Simulation summary

YIrZn in Cmcm, (100) surface, 4.1 Å film by r2SCAN (remark: doubtful) → vacuum work function 3.25 eV
VSnS3Te in P3m1, No. 156, neutral S self-interstitial, 24-atom supercell by HSE06+D3(BJ) → density of electronic states g(E) within roughly 0.4 eV on either side of the Fermi level 0.109 states/eV per atom, spin polarization P close to the Fermi level -18.77 %, total spin magnetic moment of the cell 7.917 μ_B, largest atomic spin magnetic moment 2.006 μ_B
ScNi8P2 in C2/m, (001) surface, 6.7 Å film by r2SCAN → density of electronic states g(E) within roughly 0.2 eV on either side of the Fermi level 0.610 states/eV per atom
Mg2Cd4SeTe5 in Pmm2, No. 25, Au dopant on a Mg site (site 2 of 2), 1-in-4 replacement by r2SCAN+D4 → theoretical maximum bandgap in the neighbourhood of the Fermi energy 1.153 eV, theoretical gap between the highest occupied and lowest unoccupied levels 0.000 eV
BaLa2FeS5 in I4/mcm, No. 140, Sb dopant on a Fe site, 1-in-4 replacement by HSE06 → theoretical gap between the highest occupied and lowest unoccupied levels 0.862 eV, total spin magnetic moment of the cell 11 μ_B, largest atomic spin magnetic moment 3.464 μ_B
LaSn2Sb in P4/mmm, No. 123, Ge dopant on a Sb site, 1-in-8 replacement by r2SCAN → density of electronic states g(E) within roughly 0.4 eV on either side of the Fermi level 0.576 states/eV per atom
K2CdPbO4 in P2/m, No. 10, neutral Xe at an interstitial site, 32-atom supercell by HSE06 → theoretical maximum bandgap in the neighbourhood of the Fermi energy 2.341 eV, theoretical gap between the highest occupied and lowest unoccupied levels 2.341 eV
ordered Cd0.75Hg0.25Se in Pmn2_1, No. 31, Au dopant on a Hg site, 1-in-4 replacement by HSE06 (remark: doubtful: it includes the strain energy of another functional's geometry) → substitution energy E_sub 1.84 eV
SnGe3SeTe3 in R3m, neutral Ge vacancy (site 2 of 3), 32-atom cell by HSE06 → theoretical maximum bandgap in the neighbourhood of the Fermi energy 0.526 eV, theoretical gap between the highest occupied and lowest unoccupied levels 0.000 eV
BaSr3Pd in Pm-3m, No. 221 by PBEsol → density of electronic states g(E) within roughly 0.4 eV on either side of the Fermi level 0.869 states/eV per atom
Ti3Ir in Fm-3m, No. 225, neutral Ir vacancy, 32-atom supercell by PBEsol → density of electronic states g(E) within roughly 0.4 eV on either side of the Fermi level 1.406 states/eV per atom
Mg2Rh3In in P4/mmm, No. 123 by PBEsol → density of electronic states g(E) within roughly 0.2 eV on either side of the Fermi level 0.452 states/eV per atom